Simulation summary

At the r2SCAN+rVV10 level, ordered Sr0.2Ca0.8Te (I4/mmm, No. 139) shows a mean Bader basin volume V_Bader of Sr of 19.4 Å3, a mean Bader basin volume V_Bader of Ca of 15.0 Å3 and a mean Bader basin volume V_Bader of Te of 50.2 Å3.

At the DFT-r2SCAN level, LaCoRuGe2 (I-4m2, No. 119) shows an intensity reflection coefficient at 450 nm of 42 %, an intensity reflection coefficient at 550 nm of 47 %, an intensity reflection coefficient at 633 nm of 45 % and an intensity reflection coefficient at 650 nm of 46 %.

At the DFT-r2SCAN level, Ca4ZnAl3 (Pmm2, No. 25) shows an intensity reflection coefficient at 450 nm of 60 %, an intensity reflection coefficient at 550 nm of 57 %, an intensity reflection coefficient at 633 nm of 64 % and an intensity reflection coefficient at 650 nm of 65 %.

At the r2SCAN+U level, Fe3Ti(PO4)6 (R3) shows a worst-axis resistivity scaling figure of merit ρ0 × λ of 501 ×10⁻¹⁶ Ω m² and a transport spin polarisation of -100 %.